Simulation summary

| Compound | Case | Method | Remark | Result |
|---|---|---|---|---|
| pristine monoclinic ZrO2(-111) | C atom (bonded to O, and to Zr of the surface) of intact adsorbed CO, areal coverage of 0.75 per square nanometer | r2SCAN on r2SCAN+rVV10 geometries | less sure, as electrons probably drifted into a level that the hole pulls down | Bader charge of C (with the core hole, counting its charge) 0.75 e; adsorbate's gain of Bader electrons with the core hole (which overstates the charge transfer) 0.65 |
| α-cristobalite SiO2(101) with 4.9 single silanols per nm² | C atom (in C12H14O3Y; bonded to 3 C and Y; C-C 1.41 to 1.49 Å, C-Y 2.71 Å) of the adsorbed product of the step O-Y(MeCp)2* + O3 → O-Y(MeCp)(MeCpO3)* (earlier: Y(MeCp)3 binds at O-H and loses MeCp as MeCpH), coverage 0.61 per nm² | r2SCAN on r2SCAN+rVV10 geometries | the product may have lower forms | Bader charge of C (ground state) -0.20 e; Bader charge of C (with the core hole, counting its charge) -1.21 e; adsorbate's gain of Bader electrons with the core hole (which overstates the charge transfer) 0.08 |